Simulation summary

We ran r²SCAN+rVV10 on the reaction C5H13O3Si* + H2O → C5H14O3Si + OH* at a full inhibitor layer of trimethoxy(propyl)silane (bound by Si(nPr)(OMe)3 + H* → SiC5H13O2* + CH4O; 1.6 per nm²) on amorphous Ta2O5 surface with an OH density of 4.7 nm⁻² (supercell area of 1.27 nm²) (remark: one patch of a glass that a learned potential made; the slab has a lower form) and found that its length of the new O-Ta bond in the product is 1.93 angstrom.